{"compound": "cobalt digermanide (CoGe2)", "space_group": "C2/m, No. 12", "system": "(100) face, film 3.6 angstroms in thickness", "method": "HISS", "remark": "doubtful", "electron work function [eV]": 3.96}
{"compound": "SnSi6CGe6", "space_group": "Cm", "system": "As substituting for Ge (site 6 of 6), 1 in 18", "method": "r2SCAN", "D(E) averaged from about 0.4 eV below to about 0.4 eV above EF [states/eV per atom]": 0.058}